DFT results

According to PBE+D3(BJ), InGaSe2 (P-3m1) (-2.4% biaxial strain in the (0001) plane) has a wavenumber of the lowest-lying optical phonon at the Brillouin zone centre (negative if imaginary) of 15.95 cm-1.